Simulation summary

Formula & Symmetry & Case & Theory & Remark & Result \\
\hline
monoclinic HfO$_2$ & - & point defect V$_\text{O}$, on the O site with 4 Hf neighbours at a mean 2.20 Å, net spin 0 μB at charge 0 and 1 μB at charge -1 & HISS & such values missed their lab check & vertical optical transition energy for electron ionization at q = -1 1.37 eV \\
alpha-quartz SiO2 & P3221 & interstitial Na, net spin 1 μB at charge 0 and 0 μB at charge -1, in a metastable form at charge -1 & HISS & one charge is never the lowest (negative U); such values missed their lab check & vertical optical transition energy for electron ionization at q = -1 5.29 eV; vertical photoluminescence energy for hole capture at charge -1 3.68 eV \\